Computed values

We ran r²SCAN-L on Ag3AsO4 (P-43n, no. 218) ((001) in-plane biaxial strain of -1%) and found that its electronic density of states near the Fermi level (within about 0.4 eV) is 0.281 states/eV per atom.